Computed values

At the rev-vdW-DF2//r2SCAN+rVV10 level, the reaction C3H9OSi* + H2O → C3H10OSi + OH* at a full inhibitor layer of (dimethylamino)trimethylsilane (bound by SiMe3(NMe2) + H* → SiC3H9* + C2H7N; 3.0 per nm²) on hydroxylated monoclinic ZrO2(-111) with 4.5 bridging OH nm⁻² (1.33 nm² supercell) (remark: r2SCAN+rVV10 missed its lab check on layers' densities and losses) shows a reaction energy before product desorption, relative to the separated reactants of -0.01 eV, an E(separated products) − E(separated reactants) of 0.62 eV and an energy of desorption of the volatile product of 0.63 eV. According to TASK, a C dangling bond (backed by three C, a C on a Si site of the top layer) with P in place of the C near the interface of SiO2 on the polar faces of 4H-SiC (model 4) (4H-SiC(0001) Si-face/SiO2, interface no. 1, 1.1 Å on the semiconductor side) (remark: one site in one model; one charge is only metastable; the same calculation in HSE06 missed its lab check) has a thermodynamic charge-state transition energy (+2/+1) measured from the valence band top of 4H-SiC of -0.44 eV. According to r2SCAN-D4/SMD//B3LYP-D4, the aqueous cleavage of the Si-O bond of Si(OSi(OH)3)2F-OSi(OH)3 (a cluster model of SiO2) by water (pure water, 3 explicit water molecules added, via the associative pathway) (remark: this method missed its lab check) has a Gibbs free energy of the reactant complex relative to the separated reactants at 25 °C of -16.1 kJ mol⁻¹, a G(first intermediate, adduct) − G(separated reactants) at 25 °C of 41.2 kJ mol⁻¹, a Gibbs free energy of the second transition state (H transfer) relative to the separated reactants at 25 °C of 43.8 kJ mol⁻¹, a free energy of intermediate 2 (an adduct) with respect to the isolated reactants at 25 °C of 43.0 kJ mol⁻¹, a free energy of the H-transfer transition state TS3 relative to the isolated reactants at 25 °C of 44.7 kJ mol⁻¹ and a G(INT3, adduct) − G(separated reactants) at 25 °C of 44.9 kJ mol⁻¹. According to RPBE//r2SCAN+rVV10, the reaction Zr* + 4 F* + 2 CH4(g) → Zr vacancy + ZrF2(CH3)2(g) + 2 HF(g) at a top Zr atom (originally bonded to 6 F) on (100) crystal plane of beta-phase ZrF4, as a surface (1.54 nm² surface cell) (remark: r2SCAN+rVV10 missed its lab check on which materials etch) has an overall reaction energy, normalised to the number of atoms removed of 5.40 eV. According to HSE06, hafnium-site magnesium (Mg_Hf) in monoclinic hafnium dioxide (P21/c) (charge -1, spin 1/2, about C1 symmetry, nucleus: Mg with 6 O at 2.02 to 2.25 Å, part of the defect, 2.17 Å from the atom with the most spin) (remark: this charge is never the stable one; the isotropic part lacks core polarization) has a smallest-magnitude principal value of the ²⁵Mg hyperfine tensor of 1.47 MHz, a ²⁵Mg HFC principal component A_ii (middle in magnitude) of 2.20 MHz and a principal value of A(²⁵Mg) with the greatest magnitude of 2.22 MHz. At the B2GP-PLYP-D3(BJ)//ωB97X-D3(BJ) level, gaseous (SiMe2OMe)2O (name: 1,3-dimethoxytetramethyldisiloxane) (remark: not checked against measurements) shows an IE_ad (rearranged cation structure) of 8.53 eV. According to transition-state theory on HSE06-D3(BJ)//r2SCAN+rVV10, the reaction H* + H* → H2(g) (recombinative desorption) at two bonded surface atoms (Ga-H and N-H) on otherwise unpassivated GaN(10-10) surface (1.32 nm² surface cell) (remark: r2SCAN+rVV10 missed its lab check on barriers) has a log k (base 10, s⁻¹), 700 °C of 0.9, a log k (base 10, s⁻¹), 900 °C of 3.1 and a log k (base 10, s⁻¹), 1100 °C of 4.6. According to RPBE, the Ir2Si-terminated MnP-type IrSi(101) / 7 atomic planes of Ta-terminated rock-salt TaN(111) / Ir2Si-terminated MnP-type IrSi(101) junction (layers given from bottom to top, coincidence supercell of 4:12:4 surface cells, strain ≤ 3.1%, close-packed directions rotated by 13° then 13° from one crystal to the next, both leads in the same orientation) (remark: the same calculation in r2SCAN missed its lab check; an idealized interface; a layer is distorted or partly rebuilt; a lower structure may exist) has a work of adhesion between TaN and upper IrSi of 4.57 J m-2. At the PBE0-D3(BJ) level, the gas-phase reaction Si(OMe)3(OiPr) → Si(OH)(OMe)3 + propene (remark: not checked against measurements) shows an enthalpy of activation at 298 K (one step) of 241.5 kJ mol⁻¹ and a single-step entropy of the transition state relative to the reactants at 298 K and 1 bar of 4 J/(mol K). According to r²SCAN, Lu2NiSn6 (Cmmm) (r2SCAN structure, axes a < c < b) has a G/A (ballistic) across (111) of 0.454 ×10¹⁵ S/m². At the LAK with a full core hole on r2SCAN geometries level, an O atom (neighbours In at 2.03 Å (which has 6 O), In at 2.06 Å (6 O), In at 2.09 Å (6 O)) in amorphous indium gallium zinc oxide with an atomic ratio of In:Ga:Zn = 3:1:1 (defect-free, melt-quenched sample 2, broadened by 1 eV, energy scale aligned to the experimental peak of ZnO) (remark: not checked against measurements; a learned potential made the glass) shows an O K-edge XAS peak cross-section (1st of 2 peaks) of 0.70 Mb and a cross section at the 2nd of 2 maxima in the O K-edge NEXAFS of 1.06 Mb. According to HSE06 + one-dimensional multiphonon theory, interstitial titanium (Ti_i) in β-trisilicon tetranitride (P63/m) (net magnetization 2 μB (q = 0), 1 μB (q = -1), metastable geometry for q = -1) (remark: one charge is never the lowest (negative U); such values missed their lab check badly, and real capture can be far faster) has a direct multiphonon-emission cross section for conduction-band electron capture at room temperature, q = 0 of 3.9e-17 cm², a direct multiphonon-emission cross section for conduction-band electron capture at 150 K, q = 0 of 5.8e-17 cm², a direct multiphonon-emission cross section for conduction-band electron capture at 450 K, q = 0 of 2.9e-17 cm², a C_n (300 K, direct multiphonon capture, defect charge q = 0 before capture) of 5.3e-10 cm³/s and an E_a of the electron capture cross section around 300 K, defect initially in charge state 0 of -0.02 eV. According to optB88-vdW//rev-vdW-DF2, SiClN(CH3)2 adsorbed on Si-terminated Mo3Si(110) (remark: the same calculation in rev-vdW-DF2 missed its lab check) has a ΔE_form against gas-phase CH4, NH3, SiH4, HCl and H2 of -0.88 eV. At the rev-vdW-DF2//r2SCAN+rVV10 level, the etch step *RuO2F + *F → RuO2F2(g) (the Ru is an adatom, and takes F from the terrace) on (0001) surface of ruthenium carrying 1.0 F per nm² on the terrace (1.01 nm² surface cell) (remark: not checked against measurements) shows a reaction energy including product desorption of 4.88 eV. According to r2SCAN with semicore states, an O atom (bonded to 2 In and 2 Ga at 1.83 to 2.46 Å) in low-density amorphous InGaZnO4 (5.53 g/cm³) (quenched sample no. 2, free of defects) (remark: such values missed their lab check; a learned potential made the glass) has an oxygen-17 quadrupolar coupling C_Q of 3.58 MHz. At the rev-vdW-DF2 level, Ca/1H-TaS2 free-standing monolayer with one S2 double vacancy, both S atoms of a column removed (one Ca atom) (transition state for permeation through the layer) shows a distortion energy of the sheet of 3.18 eV. According to rev-vdW-DF2//r2SCAN+rVV10, the reaction ScCl2* + F* → Sc vacancy + ScFCl2(g) at a top Sc atom (originally bonded to 6 F) on ScF3(100) at its sixfold site (1.62 nm² cell) (remark: not checked against measurements; includes a rearrangement of the surface; the vacancy's form may be peculiar to r2SCAN+rVV10) has a ΔE_des of the etch product of 4.34 eV. According to r²SCAN, slip by 1/3[1-100] on (0001) in InN (P63mc) (in the glide set, under 3% tensile strain along the plane's normal, counting the work against that constant stress) has a magnitude of the slip vector of 2.048 angstrom. According to RPBE//rev-vdW-DF2, MoO2(NH3)* → MoO(NH2)(OH)* on the Mo/N-terminated β-Mo2N(001) surface has an activation barrier relative to the adsorbed reactant of 1.17 eV. According to LAK on r2SCAN geometries, an O atom (neighbours Ga at 1.86 Å (which has 4 O), Ga at 1.91 Å (4 O), Ga at 2.04 Å (4 O); 2.67 Å from the defect) at an O vacancy holding one H (charge 0; as H on metal; the missing O was bonded to 2 In and 1 Ga; nearest metals In at 1.8 Å, Ga at 1.9 Å, In at 2.4 Å, Ga at 3.2 Å and Ga at 3.3 Å) in amorphous In-Ga oxide (In:Ga = 1:2) (remark: not checked against measurements; a learned potential made the glass; it may ionize in a larger cell; this form is never the stable one in HSE06) has a one-third of the trace of the ¹⁷O hyperfine tensor of -56.3 MHz, a principal value of A(¹⁷O) with the smallest magnitude of -49.0 MHz, an intermediate-magnitude principal component of the oxygen-17 hyperfine interaction of -49.4 MHz and an oxygen-17 principal hyperfine parameter A of largest magnitude of -70.3 MHz. According to optB88-vdW//rev-vdW-DF2, the reaction Sc(acac)3* → Sc(acac)2* + acac* on Al/Sc-terminated Al3Sc(111) (acac: acetylacetonate) (remark: this method puts whole depositions too far uphill) has an energy change of the surface reaction, each species adsorbed on its own of 0.08 eV. At the r2SCAN+rVV10 level, pseudomorphic Pt on bare TiN(100) (remark: this method missed its lab check on wetting) shows a layer 1 addition energy per atom, relative to the equilibrium bulk metal (negative: wets) of 0.80 eV, a formation energy per atom of monolayer 2 relative to the unstrained bulk metal of 0.30 eV, a formation energy per atom of monolayer 3 relative to the unstrained bulk metal of 0.15 eV, a surface energy change Δγ at 1 ML, with the film metal referenced to its bulk of 1.44 J m-2 and an average energy per atom to desorb the whole first monolayer as free atoms of 5.31 eV. At the r²SCAN level, wurtzite Al0.75Sc0.25N with Ga on 8.33% of the cation sites ((0001) film at -2% biaxial strain, one quasi-random Al32Sc12Ga4N48 cell, single domain) (remark: not checked against measurements) shows a piezoelectric stress constant e33 of 1.49 C/m2, a piezoelectric stress constant e31 of -0.73 C/m2, a piezoelectric stress constant e15 of -0.41 C/m2 and a piezoelectric stress constant e31,f of a clamped thin film of -1.36 C/m2. According to r2SCAN+rVV10, polar orthorhombic (Pca21) HfO2 with W on 12.5% of the cation sites and compensating vacancies on 6.25% of the cation sites (stress-free, one quasi-random Hf26W4O64 cell) has an average low-frequency dielectric constant at constant strain of 24.2, a static relative permittivity ε_r along the long axis a at constant strain of 20.4, a static dielectric tensor component ε_22 at constant strain of 26.0 and a static dielectric tensor component ε_33 at fixed strain, with 3 along the polar axis c of 26.4.